DFT results

formula & space group & method & result \\
\hline
Cr4OF11 & P1 & r²SCAN+U shifted to the HSE06 gap & refractive index at 589 nm (at 57° from a) 1.65; refractive index at 589 nm (at 33° from a) 1.69; refractive index at 589 nm (at 40° from c) 2.06 \\
orthorhombic YPS & Pnma, orthorhombic & r²SCAN shifted to the HSE06 gap & refractive index at 589 nm (along a) 3.74; refractive index at 589 nm (along b) 3.88; refractive index at 589 nm (along c) 3.18 \\
monoclinic C$_{15}$H$_{11}$ClO$_{4}$ & P2$_{1}$, monoclinic & r²SCAN+rVV10 shifted to the HSE06 gap & refractive index at 589 nm (at 18° from c) 1.65; refractive index at 589 nm (at 12° from a) 1.85; refractive index at 589 nm (along b) 2.08 \\
BaLaBiO4 & Imma & r²SCAN shifted to the HSE06 gap & refractive index at 589 nm (along a) 2.21; refractive index at 589 nm (along b) 2.17; refractive index at 589 nm (along c) 2.19 \\
monoclinic K$_{2}$CdSeS & P2$_{1}$/m, monoclinic & r²SCAN+rVV10 shifted to the HSE06 gap & refractive index at 589 nm (at 37° from c) 2.11; refractive index at 589 nm (at 43° from a) 2.19; refractive index at 589 nm (along b) 2.25 \\
rhombohedral SrMnF$_{6}$ & R$\bar{3}$, rhombohedral & r²SCAN+U shifted to the HSE06 gap & refractive index at 589 nm (across c) 1.57; refractive index at 589 nm (along c) 1.58 \\
monoclinic Sr$_{6}$Bi$_{2}$P & P2$_{1}$/c, monoclinic & r²SCAN+rVV10 shifted to the HSE06 gap & refractive index at 589 nm (at 3° from a) 3.09; refractive index at 589 nm (along b) 3.41; refractive index at 589 nm (nearly perpendicular to the ab plane) 3.45 \\
NiCr3(SO4)6 & R3 & r²SCAN+U shifted to the HSE06 gap & refractive index at 589 nm (across c) 1.46; refractive index at 589 nm (along c) 1.21 \\
C14H10Cl2N4 & C2/c & r²SCAN+rVV10 shifted to the HSE06 gap & refractive index at 589 nm (along b) 1.77; refractive index at 589 nm (at 6° from c) 1.82; refractive index at 589 nm (nearly perpendicular to the bc plane) 2.06 \\
TlCrMo2O8 & P-3m1 & r²SCAN+U shifted to the HSE06 gap & refractive index at 589 nm (across c) 2.06; refractive index at 589 nm (along c) 2.05 \\
triclinic FeAl$_{2}$(PO$_{4}$)$_{3}$ & P1, triclinic & r²SCAN+U shifted to the HSE06 gap & refractive index at 589 nm (at 51° from a) 1.53; refractive index at 589 nm (at 44° from c) 1.54; refractive index at 589 nm (at 29° from b) 1.55 \\
monoclinic GdTiO$_{3}$Cl & C2/m, monoclinic & r²SCAN shifted to the HSE06 gap & refractive index at 589 nm (at 41° from c) 2.06; refractive index at 589 nm (along b) 2.07; refractive index at 589 nm (at 25° from a) 2.11 \\
K2CuCl3 & Pnma & r²SCAN+rVV10 shifted to the HSE06 gap & refractive index at 589 nm (along a) 1.69; refractive index at 589 nm (along b) 1.72; refractive index at 589 nm (along c) 1.69 \\
orthorhombic TbErSe$_{2}$Br$_{2}$ & Pmm2, orthorhombic & r²SCAN+rVV10 shifted to the HSE06 gap & refractive index at 589 nm (along a) 2.33; refractive index at 589 nm (along b) 2.47; refractive index at 589 nm (along c) 2.22 \\
KHgAlF6 & P-31c & r²SCAN shifted to the HSE06 gap & refractive index at 589 nm (across c) 1.47; refractive index at 589 nm (along c) 1.42 \\
monoclinic Fr$_{2}$SiS$_{4}$ & C2/m, monoclinic & r²SCAN+rVV10 shifted to the HSE06 gap & refractive index at 589 nm (along b) 1.95; refractive index at 589 nm (at 11° from c) 1.99; refractive index at 589 nm (at 22° from a) 2.22 \\